DFT results

Sr3Sb2P (space group P-62m), sheared by +3.6% between the [1-100] and [11-20] axes
functional: HSE
avg. NN distance rNN: 2.936 Å
minimum first-shell distance around P: 2.314 Å
longest P–neighbour distance in the first coordination sphere: 2.314 Å

Ir5CuAl4 (space group P4/mmm), -1% biaxial strain in the (001) plane
functional: HSE
average DOS within approximately ±0.2 eV of the Fermi level: 0.153 states/eV per atom

Ag3LiNaKP2 (space group R3m)
functional: GGA-PBEsol
formation energy from the elements: -0.3 eV/atom

Sn8PdAgLa4 (space group Cm)
functional: MACE-MPA-0 (machine-learned potential)
compression modulus: 61 GPa

LuAlLa2O6 (space group Pm), uniaxial [001] strain of +2%
functional: WC
calculated Eg (direct): 3.625 eV

VNbI6 (space group P-31m), uniaxial [11-20] strain of -0.75%
functional: DFT-LDA
net magnetization: 0.4 μB per atom

Ni3Co3Fe (space group P63/m), biaxially strained by -3.6% in the (0001) plane, cell otherwise fixed
functional: rVV10
average DOS within approximately ±0.4 eV of the Fermi level: 0.820 states/eV per atom
spin polarization ratio near the Fermi energy: -32.24 %
maximum site-projected spin moment: 2.499 μB

CdSbO2F (space group P21/m)
functional: r2SCAN+D3(BJ)
orientationally averaged effective hole mass (harmonic average): 0.860 m0

RhIrFe2Hf4 (space group P4/mmm)
functional: PET-OMat-S (machine-learned potential)
mean atomic volume: 17 Å³ per atom

Cr2Mn3Al (space group P4/mmm), at 7.5 GPa
functional: rMS-RPBEl
calculated VBM–CBM gap: 0.0 eV

HfZn3AlGa2 (space group C2/m), C2/m order with 33% unlike pairs
functional: MS-B86bl
remark: doubtful: it includes the strain energy of another functional's geometry
energy relative to the C2/m ordering with 67% unlike pairs: 2.742 meV per atom

PbCs2Br4 (space group C2/m)
functional: r2SCAN+rVV10
remark: doubtful: it includes the strain energy of another functional's geometry
formation energy from the elements: -1.8 eV/atom

Cd3V (space group Pm-3m)
functional: GGA-PBEsol
C12: 58.37 GPa
C44: 51.32 GPa
maximum site-projected spin moment: 2.304 μB
Poisson's ratio (Voigt–Reuss–Hill average): 0.332
isotropic aggregate VP: 3.327 km/s
aggregate shear-wave velocity VS: 1.670 km/s

WInO4 (space group P-3m1)
functional: HSE
electron effective mass: 1.78 m0

C2H8BrN (space group C2/m)
functional: HSE06+D3
mean distance between the bromine site and the 2 closest atoms: 2.246 Å

ordered Mg0.5Zn0.5O (space group P3m1), uniaxial [11-20] strain of +3%
functional: rigid-ion Morse (force field)
mean atomic volume: 12 Å³ per atom

Ag3Ni4 (space group I4/mmm)
functional: HSE
net magnetization: 0.4 μB per atom

TiFe3Bi3CaO12 (space group R3)
functional: PBEsol+DMFT
largest screened d-shell local moment in the paramagnetic phase: 4.692 μB
largest instantaneous d-shell moment m_inst: 4.721 μB

WY2 (space group I4/mmm), at p = 2 GPa
functional: r²SCAN
lowest Γ-point phonon frequency excluding acoustic modes (imaginary reported as negative): 100.5 1/cm

MgHg4Zn3S8 (space group P3m1)
functional: PET-MAD-S 1.6 (machine-learned potential)
remark: without LO-TO splitting
highest Γ-point phonon frequency: 379 1/cm

Os3YB2 (space group P6/mmm)
functional: MACE-MPA-0 (machine-learned potential)
mean atomic volume: 13 Å³ per atom

Co2Lu2O3Se2 (space group I4/mmm)
functional: GGA-PBEsol
remark: not the ground state
net magnetization: 0.5 μB per atom

GaZr3C (space group Pm-3m)
functional: GGA-PBEsol
lowest Γ-point phonon frequency excluding acoustic modes (imaginary reported as negative): 120.0 1/cm

CuSbSeTe (space group R-3m)
functional: PET-OMat-S+D3(BJ) (machine-learned potential)
mean atomic volume: 25 Å³ per atom